Within DFT-PBEsol, ThCo2Sn2 (P4/nmm) (spins ferromagnetic) is found to have a total magnetic moment per atom of 0.1 μB per atom.